{"formula": "Al₂NP", "sg": "P3m1", "xc": "r2SCAN", "remark": "without LO-TO splitting", "highest-frequency Γ mode without LO–TO splitting [cm⁻¹]": 665}
{"formula": "Pt2Ag", "sg": "I4/mmm", "xc": "optB88-vdW", "DOS within ~0.2 eV of EF [states/eV per atom]": 1.219, "average electron speed at the Fermi level [10⁵ m/s]": 3.233}
{"formula": "SrMgAu₂Al₂", "sg": "P3̄m1", "xc": "SevenNet-0 (machine-learned potential)", "c44 [GPa]": 12.96, "ν (Hill average)": 0.373, "isotropic aggregate VP [km s⁻¹]": 3.458, "transverse elastic wave velocity in the polycrystal [km s⁻¹]": 1.558, "Debye temperature derived from elastic moduli [K]": 186.0}
{"formula": "MgRh2In", "sg": "Fm-3m", "xc": "LDA", "DOS within ~0.2 eV of EF [states/eV per atom]": 0.329, "average electron speed at the Fermi level [10⁵ m/s]": 6.942}
{"formula": "ZrSnSe₄", "sg": "P2/m", "xc": "SOGGA", "DOS within ~0.2 eV of EF [states/eV per atom]": 0.266}
{"formula": "D019 Fe₃Ga", "sg": "P6₃/mmc", "case": "+1.6% uniaxial strain along [0001], other dimensions held", "xc": "HSE06", "theoretical band gap Eg [eV]": 0.00}
{"formula": "Y2NBi", "sg": "P4/nmm", "xc": "optB86b-vdW", "DOS within ~0.2 eV of EF [states/eV per atom]": 0.103}
{"formula": "BaSrTe₂O₈", "sg": "R3̄", "xc": "HISS+SOC", "Debye temperature derived from elastic moduli [K]": 203.6}
{"formula": "InSb", "sg": "I41/amd", "xc": "HSEsol", "remark": "doubtful: it relaxed to a cell whose proportions differ from the given one's by over 8%", "theoretical band gap Eg [eV]": 0.00, "lab value": "InSb (cubic, F-43m): band gap = 0.18 eV (300 K)"}
{"formula": "Sc₂TiO", "sg": "Cmmm", "case": "on the lattice of Sc2ZrO", "xc": "HSE06", "DOS within ~0.2 eV of EF [states/eV per atom]": 0.585, "average electron speed at the Fermi level [10⁵ m/s]": 3.985}
{"formula": "TaReMoP3", "sg": "Cm", "xc": "PBEsol", "formation enthalpy [eV/atom]": -0.67}
{"formula": "MoSeTe", "sg": "R3m", "case": "-3% biaxial strain in the (0001) plane", "xc": "r²SCAN+rVV10", "strain energy [meV per atom]": 25.64, "avg. in-plane stress (+ = tension) [GPa]": -6.084}
{"formula": "thionyl chloride", "sg": "P2₁/m", "xc": "rVV10", "formation enthalpy [eV/atom]": -0.74}
{"formula": "In2AlAs2Sb", "sg": "I-4m2", "case": "at 4.5 GPa", "xc": "PBEsol", "remark": "without LO-TO splitting", "highest-frequency Γ mode without LO–TO splitting [cm⁻¹]": 352}
{"formula": "LaAgN", "sg": "P4/nmm", "xc": "PBEsol", "resistivity–mean free path product in the basal plane [10⁻¹⁶ Ω m²]": 25.81, "c-axis resistivity–mean free path product [10⁻¹⁶ Ω m²]": 26.74, "ν (Hill average)": 0.278, "isotropic aggregate VP [km s⁻¹]": 4.637, "transverse elastic wave velocity in the polycrystal [km s⁻¹]": 2.571, "Debye temperature derived from elastic moduli [K]": 325.7}
{"formula": "BaSrCaFeO₆", "sg": "F4̄3m", "xc": "vdW-DF-cx", "remark": "doubtful: it includes the strain energy of another functional's geometry", "formation enthalpy [eV/atom]": -2.46}
{"formula": "Te₂O₃F₂", "sg": "P1̄", "case": "-1% biaxial strain in the (001) plane", "xc": "RS-DDH", "theoretical band gap Eg [eV]": 5.38}
{"formula": "Tl2PtBr5Cl", "sg": "I4mm", "xc": "r2SCAN", "theoretical minimum direct energy gap [eV]": 1.420}
{"formula": "Pt₃Rh", "sg": "Pm3̄m", "case": "at 6 GPa", "xc": "SCAN", "DOS within ~0.2 eV of EF [states/eV per atom]": 1.601, "average electron speed at the Fermi level [10⁵ m/s]": 3.566}
{"formula": "Pd8TeS", "sg": "P-4", "case": "-2.4% biaxial strain in the (001) plane", "xc": "PBEsol", "DOS within ~0.2 eV of EF [states/eV per atom]": 0.448, "strain energy [meV per atom]": 7.694, "avg. in-plane stress (+ = tension) [GPa]": -3.164}
{"formula": "Cs2TiSe3", "sg": "Cmcm", "case": "+2% biaxial strain in the (010) plane", "xc": "RS-DDH", "theoretical minimum direct energy gap [eV]": 2.503}
{"formula": "orthorhombic bismuth metasilicate", "sg": "Cmc2₁", "case": "-0.5% biaxial strain in the (100) plane", "xc": "MACE-MPA-0 (machine-learned potential)", "strain energy [meV per atom]": 0.323, "avg. in-plane stress (+ = tension) [GPa]": -0.716}
{"formula": "HfSi₂C₃", "sg": "Pmm2", "xc": "PBEsol", "remark": "doubtful: the gap is so narrow that the bands may be inverted", "orientationally averaged effective hole mass (harmonic average) [m₀]": 1.275}
{"formula": "MoSi2-type AlAu₂", "xc": "MS-PBEl", "DOS within ~0.2 eV of EF [states/eV per atom]": 0.236, "average electron speed at the Fermi level [10⁵ m/s]": 11.64}